Calculated properties

r2SCAN run on CsIr2Sb2 (No. 139) finished: ΔHf = -0.40 eV/atom
r2SCAN+rVV10 run on RbGeCl3 (R3c) finished: ΔHf = -1.54 eV/atom
rev-vdW-DF2 run on ScSeBr (No. 59) finished: ΔHf = -1.76 eV/atom
r2SCAN run on LaTaC2 (No. 166) finished: ΔHf = -0.30 eV/atom
r2SCAN run on HoThAl4 (No. 191) finished: ΔHf = -0.51 eV/atom
r2SCAN run on LiZnAlF6 (No. 163) finished: ΔHf = -3.30 eV/atom
r2SCAN+D4 run on ThHfTe2F4 (No. 99) finished: ΔHf = -3.05 eV/atom
PBEsol run on Rh4Pt2AuBe3 (No. 99) finished: ΔHf = -0.34 eV/atom